First-principles data

Task: estimate the r2SCAN result for the (001) face of GdCoSi₃ in I4mm, tetragonal (Co-terminated, with 2 Si beneath and, on the other side, Gd-terminated, with Si beneath).
Answer: mean surface energy 1.89 J/m² and mean tensile surface stress averaged over directions 0.4 N/m

Task: estimate the r2SCAN result for the (021) surface of MoAl4 in Cm (ending in Al over Al and MoAl2 and, on the other side, ending in Al over Al and Al).
Answer: mean surface energy 1.54 J/m² and mean tensile surface stress averaged over directions 1.3 N/m

Q: What does r2SCAN+rVV10 give for the (110) face of PbTe₂ in Pa3̄, cubic (terminated by PbTe₂ (out of Pb₂Te₂), with Te beneath and, on the other side, Te-terminated, with Pb (out of Pb₂Te₂) and Te beneath)?
A: The mean surface energy is 0.37 J/m² and the mean tensile surface stress averaged over directions is 0.2 N/m.

Task: estimate the r2SCAN result for the (101̄1) face of MgHf₂Rh₄Zn in R3̄m, rhombohedral (Mg-terminated, with Rh beneath and, on the other side, Rh-terminated, with Hf, Rh and Zn beneath).
Answer: mean surface energy 2.33 J/m² and mean tensile surface stress averaged over directions 3.0 N/m

Q: What does r2SCAN give for the (001) face of BaNiSn₂Ge in I4mm, tetragonal (terminated by a half layer of Ba, with Ge beneath and, on the other side, terminated by a half layer of Ba, with Ni beneath)?
A: The mean surface energy is 0.93 J/m² and the mean tensile surface stress averaged over directions is -0.1 N/m.

Task: estimate the r2SCAN result for the (110) face of antiperovskite Mn₃PtN in Pm3̄m, cubic (terminated by 2 Mn, with MnPtN beneath and, on the other side, MnPtN-terminated, with 2 Mn beneath).
Answer: mean surface energy 1.85 J/m² and mean tensile surface stress averaged over directions 1.2 N/m

Q: What does r2SCAN give for the (112̄0) face of Y₃Rh₂AgIn₃ in P6̄2m, hexagonal (terminated by 2 In, with Rh₂Ag beneath and, on the other side, In-terminated, with 2 Y beneath)?
A: The mean surface energy is 1.28 J/m² and the mean tensile surface stress averaged over directions is 1.6 N/m.

Task: estimate the r2SCAN+rVV10 result for the (11-2) surface of Ag2CdSnSe3S in Cm (ending in Ag over S and, on the other side, ending in Se over Sn, Se and Ag).
Answer: mean surface energy 0.48 J/m² and mean tensile surface stress averaged over directions 0.4 N/m

Q: What does r2SCAN give for the (211) face of skutterudite SrRu₄Sb₁₂ (Sb-terminated, with SrRu₂ beneath and, on the other side, Sb-terminated, with Sb and Sb beneath)?
A: The mean surface energy is 1.07 J/m² and the mean tensile surface stress averaged over directions is 0.3 N/m.

Task: estimate the r2SCAN result for the (210) face of PdAsSe in P2₁3, cubic (As-terminated, with 2 Pd beneath and, on the other side, As-terminated, with As beneath).
Answer: mean surface energy 0.73 J/m² and mean tensile surface stress averaged over directions 1.1 N/m

Task: estimate the r2SCAN result for the (011̄1) face of Sr₃ZnNb₂O₉ (strontium zinc niobate) in P3̄m1, trigonal (terminated by Sr₂O₂ (out of Sr₃O₃), with ZnNb₂O₆ beneath and, on the other side, terminated by SrO (out of Sr₃O₃), with ZnNb₂O₆ beneath).
Answer: mean surface energy 1.06 J/m² and mean tensile surface stress averaged over directions 1.1 N/m

Task: estimate the r2SCAN result for the (001) face of Nb₅Mn₃ in P4/mmm, tetragonal (Nb-terminated, with Mn, Nb and Mn beneath and, on the other side, Nb-terminated, with Mn, Nb, Nb, Mn, Nb and Mn beneath).
Answer: mean surface energy 2.77 J/m² and mean tensile surface stress averaged over directions 6.0 N/m

Task: estimate the r2SCAN result for the (112̄0) face of KAlSiO₄ in P31c, trigonal (O-terminated, with O and KAlSiO beneath and, on the other side, O-terminated, with KAlSiO beneath).
Answer: mean surface energy 1.50 J/m², filled surface states above valence top 1.76 eV, empty surface states below conduction bottom 0.32 eV and mean tensile surface stress averaged over directions 0.8 N/m

Task: estimate the r2SCAN result for the (11̄3) face of Ta₃S₅ in P1, triclinic (terminated by 2 S (out of 5 S), with 5 Ta beneath and, on the other side, terminated by 3 S (out of 5 S), with TaS₅, pattern: 1 of 2 that end so beneath).
Answer: mean surface energy 1.05 J/m² and mean tensile surface stress averaged over directions 1.1 N/m

Q: What does r2SCAN give for the (0001) face of Sc₅Si₃ in P6₃/mcm, hexagonal (Sc₃Si₃-terminated, with 2 Sc beneath and, on the other side, terminated by 2 Sc, with Sc₃Si₃ beneath)?
A: The mean surface energy is 1.45 J/m² and the mean tensile surface stress averaged over directions is 0.2 N/m.

Task: estimate the r2SCAN result for the (311) face of Ca₂NF (calcium nitride fluoride) in Fd3̄m, cubic (terminated by 2 Ca (out of 3 Ca), with NF₃, 3 Ca and Ca beneath and, on the other side, terminated by Ca (out of 3 Ca), with Ca beneath).
Answer: mean surface energy 1.16 J/m² and mean tensile surface stress averaged over directions 0.0 N/m